Calculated properties

[r2SCAN + Landauer transport] Cu substituting for Al at the asymmetric 31° grain boundary (-5 -3 4)/(-3 2 1) in θ-CuAl2, 7.25 antisites per square nanometer, most stable of the structures examined (remark: this method missed its lab check on pure metals' clean boundaries; may depend on the cell's size): RA product = 1.34 fΩ m², 1 − T̄ for electrons incident from the (5̄ 3̄ 4) grain (T̄ = mean transmission probability) = 56.5 %, 1 − T̄ for electrons incident from the (3̄ 2 1) grain (T̄ = mean transmission probability) = 55.2 %, Landauer–Büttiker conductance per unit area = 0.4182 ×10¹⁵ S/m²
[PBEsol + Landauer transport] Σ29 (520)[001] symmetric tilt grain boundary in fcc Ir (remark: the same calculation in r2SCAN missed its lab check): RA product = 0.706 fΩ m², R̄ = 59.3 %, Landauer–Büttiker conductance per unit area = 0.8397 ×10¹⁵ S/m²